DFT results

## BaCaLa2Co [P4/mmm]
r²SCAN results
number of electrons outside the atoms per formula unit: 0.12

## orthorhombic CaMg$_{14}$Cu [Amm2]
r²SCAN results
number of electrons outside the atoms per formula unit: 0.33

## rhombohedral Ba$_{2}$Ni$_{2}$Si [R-3m]
r²SCAN+rVV10 results
number of electrons outside the atoms per formula unit: 0.11

## Sc3IrAg [Cmcm]
r²SCAN results
number of electrons outside the atoms per formula unit: 0.16

## tetragonal Sr$_{5}$Sn$_{2}$As [I4/mcm]
r²SCAN results
number of electrons outside the atoms per formula unit: 0.35

## tetragonal Y$_{5}$Pd$_{2}$As [I4/mcm]
r²SCAN results
number of electrons outside the atoms per formula unit: 0.24

## tetragonal Zr$_{6}$CoNi [I4/mmm]
r²SCAN results
number of electrons outside the atoms per formula unit: 0.22

## orthorhombic ScZr$_{2}$Ag [Pmma]
r²SCAN results
number of electrons outside the atoms per formula unit: 0.04

## cubic Ba$_{4}$S [Pm-3m]
r²SCAN+rVV10 results
number of electrons outside the atoms per formula unit: 0.36